amorphous Al2O3 with 7.2 OH groups/nm², C atom (bonded to 3 H and C) of intact adsorbed EtCOOH, surface coverage 0.90 nm⁻² by r2SCAN ΔSCF on r2SCAN+rVV10 geometries (remark: not checked against measurements; one small patch, and a learned potential made the glass; the surface is metastable, as it has a lower form) -> core-level C 1s binding-energy shift (relative to C bonded to 3 H and C in gaseous EtCOOH) -0.38 eV, initial-state part of the C 1s shift (relative to C bonded to 3 H and C in gaseous EtCOOH) 0.42 eV, final-state (screening) part of the C 1s shift (relative to C bonded to 3 H and C in gaseous EtCOOH) -0.80 eV
p(2×1)-O/Mo(110) (0.5 ML, threefold hollow), C atom (bonded to 3 H and Al; one of 2 alike) of intact adsorbed AlMe2Cl, surface coverage 0.89 nm⁻² by PBEsol ΔSCF on r2SCAN+rVV10 geometries (remark: not checked against measurements; at best metastable, as a reacted form is lower) -> ΔE_B(C 1s) relative to C bound to 3 H and Al in gaseous Me2AlCl, after adding the work function Φ of the adsorbate-free surface -1.46 eV
hydroxylated monoclinic HfO2(001) surface (7.6 bridging OH/nm²), C atom (in C6H17HfN2O; bonded to 3 H and N; one of 2 alike) of the adsorbed product of the step O-Hf(NEtMe)3* + H2O → O-Hf(NEtMe)2(OH)* + HNEtMe (earlier: Hf(NEtMe)4 binds at O-H and loses NEtMe as HNEtMe), surface coverage 0.95 nm⁻² by HSE06 ΔSCF on r2SCAN+rVV10 geometries (remark: not checked against measurements; the product may have lower forms) -> C 1s core-level shift relative to C bonded to 3 H and one N in gas-phase Hf(NEtMe)4 -0.46 eV
α-cristobalite SiO2(101) with 4.9 single silanols per nm², C atom (in C4H11N2, which has no bond to the surface; bonded to 3 H and N; one of 2 alike) of reacted N,N'-dimethylacetamidine (turned into C4H11N2 (with H from the slab, with no bond to the surface)), coverage 0.61 per nm² by HSE06 ΔSCF on r2SCAN+rVV10 geometries (remark: not checked against measurements; other products may be lower) -> core-level C 1s binding-energy shift (relative to C bonded to 3 H and N in gaseous HMe-amd, 1.45 Å from its heavy neighbour) 0.63 eV
pristine Ru(0001), C atom (in C4CrO4; bonded to O and Cr, and to 2 Ru of the surface) of reacted Cr(CO)6 (split into C4CrO4 (on Ru) and 2 × CO (on Ru)), surface coverage 0.99 nm⁻² by r2SCAN ΔSCF on r2SCAN+rVV10 geometries (remark: not checked against measurements; other products may be lower) -> carbon 1s binding energy plus the work function of the adsorbate-free surface, relative to the 1s binding energy of carbon bonded to oxygen and chromium in Cr(CO)6 vapor -3.69 eV, initial-state part of the C 1s shift (relative to C bonded to O and Cr in gaseous Cr(CO)6, after adding the adsorbate-free surface's work function) -0.46 eV, final-state (screening) part of the C 1s shift (relative to C bonded to O and Cr in gaseous Cr(CO)6, after adding the adsorbate-free surface's work function) -3.23 eV
(2×2) phase of fcc-site O on Ir(111) at 1/4 ML coverage, C atom (in CH3AlCl; bonded to 3 H and Al, and to Ir of the surface) of reacted AlMe2Cl (split into CH3AlCl (on Ir and O) and CH3 (on O)), surface coverage 0.98 nm⁻² by PBEsol ΔSCF on r2SCAN+rVV10 geometries (remark: not checked against measurements; other products may be lower) -> ΔE_B(C 1s) relative to C bound to 3 H and Al in gaseous Me2AlCl, after adding the work function Φ of the adsorbate-free surface -0.60 eV
amorphous Si3N4 with NH2 and NH surface densities of 4.3 and 4.3 nm⁻², respectively, C atom (bonded to 3 H and N; one of 6 alike) of intact adsorbed ZrCp(NMe2)3, surface coverage 0.86 nm⁻² by HSE06 ΔSCF on r2SCAN+rVV10 geometries (remark: not checked against measurements; one small patch, and a learned potential made the glass; the surface is metastable, as it has a lower form; partly dissociated, with a bond stretched by over 18%; a bond of the surface opens) -> XPS chemical shift of C 1s relative to carbon bonded to 3 H and N in gaseous cyclopentadienyl tris(dimethylamino)zirconium -0.72 eV
clean C54-TiSi2(001) slab, C atom (bonded to 3 H and C; one of 4 alike) of intact adsorbed SiH2(NEt2)2, surface coverage 0.64 nm⁻² by r2SCAN ΔSCF on r2SCAN+rVV10 geometries (remark: not checked against measurements; the thin slab distorts; the surface is metastable, as it has a lower form; partly dissociated, with a bond stretched by over 18%) -> core-level C 1s binding-energy shift (relative to C bonded to 3 H and C in gaseous SiH2(NEt2)2, after adding the adsorbate-free surface's work function) -1.42 eV, initial-state part of the C 1s shift (relative to C bonded to 3 H and C in gaseous SiH2(NEt2)2, after adding the adsorbate-free surface's work function) 0.40 eV, final-state (screening) part of the C 1s shift (relative to C bonded to 3 H and C in gaseous SiH2(NEt2)2, after adding the adsorbate-free surface's work function) -1.82 eV